{"formula": "wurtzite Zn0.67Mg0.33O containing 8.33 at.% strontium relative to total cations", "case": "fully relaxed, single Zn28Mg16Sr4O48 SQS", "xc": "GGA-PBEsol", "remark": "not checked against measurements", "static dielectric constant in the c-plane, strain-clamped": 8.27, "static dielectric constant parallel to c at constant strain, ε_∥^S": 9.58}
{"formula": "wurtzite GaN with B on 16.7% of the cation sites", "case": "(0001) film at +2% biaxial strain, one quasi-random Ga40B8N48 cell", "xc": "LDA", "remark": "not checked against measurements", "static dielectric constant in the c-plane, strain-clamped": 11.19, "static dielectric constant parallel to c at constant strain, ε_∥^S": 11.28}
{"formula": "wurtzite AlN with Ca on 16.7% of the cation sites and Si on 16.7% of the cation sites", "case": "stress-free, one quasi-random Al32Ca8Si8N48 cell", "xc": "HSE", "static dielectric constant in the c-plane, strain-clamped": 8.99, "static dielectric constant parallel to c at constant strain, ε_∥^S": 11.45}
{"formula": "wurtzite ZnO containing 8.33 at.% calcium relative to total cations", "case": "(0001) epitaxial film, -2% biaxial strain, alloy modeled by one Zn44Ca4O48 SQS", "xc": "r²SCAN", "remark": "not checked against measurements", "static dielectric constant in the c-plane, strain-clamped": 8.37, "static dielectric constant parallel to c at constant strain, ε_∥^S": 9.21}
{"formula": "wurtzite GaN with Mg on 16.7% of the cation sites and Ge on 16.7% of the cation sites", "case": "stress-free, one quasi-random Ga32Mg8Ge8N48 cell", "xc": "LDA", "remark": "not checked against measurements", "static dielectric constant in the c-plane, strain-clamped": 9.89, "static dielectric constant parallel to c at constant strain, ε_∥^S": 10.86}
{"formula": "wurtzite GaN with Zn on 12.5% of the cation sites and Mo on 4.17% of the cation sites", "case": "stress-free, one quasi-random Ga40Zn6Mo2N48 cell", "xc": "LDA", "remark": "not checked against measurements; the gap is narrow, which makes responses unsure", "static dielectric constant in the c-plane, strain-clamped": 11.68, "static dielectric constant parallel to c at constant strain, ε_∥^S": 13.76}
{"formula": "wurtzite AlN alloyed with Mg and Hf at 8.33% and 8.33% of the cation sites, respectively", "case": "(0001) epitaxial film, 0% biaxial strain, alloy modeled by one Al40Mg4Hf4N48 SQS", "xc": "r²SCAN", "remark": "not checked against measurements", "static dielectric constant in the c-plane, strain-clamped": 8.34, "static dielectric constant parallel to c at constant strain, ε_∥^S": 10.79}
{"formula": "wurtzite ZnO containing 50 at.% magnesium relative to total cations", "case": "fully relaxed, single Zn24Mg24O48 SQS", "xc": "HSE", "remark": "not checked against measurements", "static dielectric constant in the c-plane, strain-clamped": 6.58, "static dielectric constant parallel to c at constant strain, ε_∥^S": 7.66}
{"formula": "wurtzite GaN containing 50 at.% scandium relative to total cations", "case": "(0001) epitaxial film, -3% biaxial strain, alloy modeled by one Ga24Sc24N48 SQS", "xc": "LDA", "remark": "not checked against measurements", "static dielectric constant in the c-plane, strain-clamped": 11.10, "static dielectric constant parallel to c at constant strain, ε_∥^S": 13.35}
{"formula": "wurtzite Al0.75Sc0.25N with Ca on 6.25% of the cation sites and compensating vacancies on 2.08% of the N sites", "case": "fully relaxed, single Al33Sc12Ca3N47 SQS", "xc": "HSE", "static dielectric constant in the c-plane, strain-clamped": 9.50, "static dielectric constant parallel to c at constant strain, ε_∥^S": 14.38}
{"formula": "wurtzite AlN containing 16.7 at.% indium relative to total cations", "case": "(0001) epitaxial film, +3% biaxial strain, alloy modeled by one Al40In8N48 SQS", "xc": "GGA-PBEsol", "remark": "not checked against measurements", "static dielectric constant in the c-plane, strain-clamped": 9.64, "static dielectric constant parallel to c at constant strain, ε_∥^S": 11.24}
{"formula": "w-Al0.67Sc0.33N:(Mg,O) with Mg substituting 8.33% of cations and O substituting 8.33% of anions", "case": "fully relaxed, single Al28Sc16Mg4N44O4 SQS", "xc": "HSE", "static dielectric constant in the c-plane, strain-clamped": 9.10, "static dielectric constant parallel to c at constant strain, ε_∥^S": 14.15}
{"formula": "wurtzite AlN containing 16.7 at.% scandium relative to total cations", "case": "(0001) epitaxial film, 0% biaxial strain, alloy modeled by one Al40Sc8N48 SQS", "xc": "LDA", "remark": "not checked against measurements", "static dielectric constant in the c-plane, strain-clamped": 8.95, "static dielectric constant parallel to c at constant strain, ε_∥^S": 11.42}
{"formula": "wurtzite ZnO containing 8.33 at.% beryllium relative to total cations", "case": "(0001) epitaxial film, -3% biaxial strain, alloy modeled by one Zn44Be4O48 SQS", "xc": "GGA-PBEsol", "remark": "not checked against measurements", "static dielectric constant in the c-plane, strain-clamped": 9.21, "static dielectric constant parallel to c at constant strain, ε_∥^S": 9.92}
{"formula": "wurtzite GaN containing 16.7 at.% gadolinium relative to total cations", "case": "(0001) epitaxial film, -3% biaxial strain, alloy modeled by one Ga40Gd8N48 SQS", "xc": "r2SCAN+rVV10", "remark": "not checked against measurements", "static dielectric constant in the c-plane, strain-clamped": 10.44, "static dielectric constant parallel to c at constant strain, ε_∥^S": 11.93}
{"formula": "wurtzite GaN alloyed with Li and Hf at 2.08% and 4.17% of the cation sites, respectively", "case": "fully relaxed, single Ga45Hf2LiN48 SQS", "xc": "r²SCAN", "remark": "not checked against measurements", "static dielectric constant in the c-plane, strain-clamped": 9.86, "static dielectric constant parallel to c at constant strain, ε_∥^S": 11.12}
{"formula": "wurtzite AlN containing 33.3 at.% indium relative to total cations", "case": "fully relaxed, single Al32In16N48 SQS", "xc": "r2SCAN+rVV10", "static dielectric constant in the c-plane, strain-clamped": 9.09, "static dielectric constant parallel to c at constant strain, ε_∥^S": 10.43}
{"formula": "wurtzite AlN alloyed with Mg and Ti at 16.7% and 16.7% of the cation sites, respectively", "case": "(0001) epitaxial film, 0% biaxial strain, alloy modeled by one Al32Mg8Ti8N48 SQS", "xc": "r2SCAN+rVV10", "remark": "not checked against measurements", "static dielectric constant in the c-plane, strain-clamped": 9.32, "static dielectric constant parallel to c at constant strain, ε_∥^S": 11.67}
{"formula": "wurtzite GaN containing 16.7 at.% ytterbium relative to total cations", "case": "fully relaxed, single Ga40Yb8N48 SQS", "xc": "LDA", "remark": "not checked against measurements", "static dielectric constant in the c-plane, strain-clamped": 10.36, "static dielectric constant parallel to c at constant strain, ε_∥^S": 12.08}
{"formula": "wurtzite Al0.75Sc0.25N containing 16.7 at.% yttrium relative to total cations", "case": "(0001) epitaxial film, +2% biaxial strain, alloy modeled by one Al28Sc12Y8N48 SQS", "xc": "LDA", "remark": "not checked against measurements", "static dielectric constant in the c-plane, strain-clamped": 11.00, "static dielectric constant parallel to c at constant strain, ε_∥^S": 17.51}
{"formula": "wz-ZnO with 6.25% of the O sites vacant and no compensating defects", "case": "fully relaxed Zn48O45 supercell", "xc": "r2SCAN+rVV10", "remark": "not checked against measurements", "static dielectric constant in the c-plane, strain-clamped": 9.47, "static dielectric constant parallel to c at constant strain, ε_∥^S": 10.24}
{"formula": "wurtzite Al0.67Sc0.33N containing 16.7 at.% gadolinium relative to total cations", "case": "fully relaxed, single Al24Sc16Gd8N48 SQS", "xc": "r²SCAN", "static dielectric constant in the c-plane, strain-clamped": 10.92, "static dielectric constant parallel to c at constant strain, ε_∥^S": 15.41}
{"formula": "wurtzite Al0.75Sc0.25N containing 8.33 at.% boron relative to total cations", "case": "(0001) epitaxial film, -2% biaxial strain, alloy modeled by one Al32Sc12B4N48 SQS", "xc": "r²SCAN", "remark": "not checked against measurements", "static dielectric constant in the c-plane, strain-clamped": 9.72, "static dielectric constant parallel to c at constant strain, ε_∥^S": 11.37}
{"formula": "wurtzite AlN with B on 8.33% of the cation sites, with the dopants filling adjacent basal planes in turn", "case": "stress-free, Al44B4N48 cell", "xc": "GGA-PBEsol", "static dielectric constant in the c-plane, strain-clamped": 8.84, "static dielectric constant parallel to c at constant strain, ε_∥^S": 10.02}